Ga2In5As7 (space group P1), neutral In_{As} (site 4 of 7), periodic cell with 28 atoms
functional: r²SCAN
remark: doubtful: the moment doesn't fit the electron count, so bands are partly filled on this k-mesh
net spin moment of the cell: 0.556 μB
largest spin moment on one atom: 0.061 μB

HfYSb (space group P4/nmm), neutral H_{i}, periodic cell with 24 atoms
functional: MS-B86bl
density of states within about 0.4 eV of the Fermi level: 0.708 states/eV per atom

Cd3MgSeTe3 (space group R3m), neutral Se_{Te} (site 1 of 3), periodic cell with 32 atoms
functional: r²SCAN
mean outward shift of the defect site's first shell of neighbours: -0.131 Å
largest shift of a host atom: 0.166 Å

Sc3Se2S(001) surface (space group Immm), 22.8 Å slab
functional: r2SCAN+SOC
work function: 3.08 eV

Mg3N2(10-10) surface (space group P63/mmc), 12.0 Å slab
functional: LAK
remark: doubtful: it includes the strain energy of another functional's geometry
surface energy: 1.39 J/m²

YAgSSe (space group P21), (100) surface, 12.5 Å film
functional: optPBE-vdW
electron affinity: 3.96 eV

In3S4 (space group I41/amd), Cd_{In} (6-fold site), 1 of 12 replaced
functional: r²SCAN
substitution energy: -0.76 eV

Nb8CN3 (space group P-3m1), neutral V_{C}, relative to the pure elements, supercell of 48 atoms
functional: r²SCAN
defect formation energy: 3.13 eV

SnMg4SiO8 (space group C2/m), neutral O_{i}, relative to the pure elements, supercell of 28 atoms
functional: MACE-MPA-0 (machine-learned potential)
defect formation energy: 1.16 eV

AlAu(010) surface (space group Pnma), 5.3 Å slab
functional: HSE06
remark: doubtful: it includes the strain energy of another functional's geometry
surface energy: 1.11 J/m²

Co2Mn2SiGe (space group P-6m2)
functional: GGA-PBEsol
lattice constant a: 3.979 Å
lattice constant c: 4.980 Å
density: 7.987 g/cm³
mean distance to the nearest neighbour: 2.347 Å
shortest distance between two atoms: 2.297 Å

LaCu4Ga (space group F-43m), Ni substituting for Cu, 1 in 16
functional: GGA-PBEsol
theoretical gap between filled and empty levels: 0.000 eV

PtPdGe (space group P4/nmm)
functional: PET-OMAD-S (machine-learned potential)
remark: without LO-TO splitting
top optical phonon: 277 cm⁻¹

ZrAsS(100) surface (space group Immm), 8.9 Å slab
functional: LDA
density of states within about 0.2 eV of the Fermi level: 0.126 states/eV per atom

Y6PtIn2 (space group P-62m), Al substituting for In, 1 in 6
functional: AM05
density of states within about 0.4 eV of the Fermi level: 1.378 states/eV per atom

In4GaPSb4 (space group Cm)
functional: r2SCAN+rVV10
theoretical gap between filled and empty levels: 0.131 eV